{"formula": "wurtzite AlN with 4.17% Ca and 4.17% Si on the cation sublattice", "case": "stress-free, one quasi-random Al44Ca2Si2N48 cell, lowest unconstrained path found for polarization reversal in 48 formula units", "xc": "DFT-r2SCAN", "remark": "not checked against measurements", "transition-state energy for polarization switching, relative to the initial polar state [meV per formula unit]": 84.8}
{"formula": "wz-GaN", "case": "(0001) film at 0% biaxial strain, uniform polarization reversal through the layered hexagonal structure", "xc": "r2SCAN+rVV10", "remark": "not checked against measurements", "transition-state energy for polarization switching, relative to the initial polar state [meV per formula unit]": 586.3}